Computed values

crystal, case, method, remark, vacancy migration barrier along [-101] (Ir vacancy) [eV], vacancy migration barrier along [1-21] (Ir vacancy) [eV], Em^SIA along [-101] for Ir [eV], Em^SIA along [1-21] for Ir [eV]
Ir self-diffusion along the coincidence interface of Ir(111) with TiN(001), "16:11 surface unit cells, twist angle 4.3°, in-plane strain in TiN of 3.6% and 0.3%", RPBE, the same calculation in r2SCAN missed its lab check; an idealized interface, 1.48, 1.48, 1.26, 1.26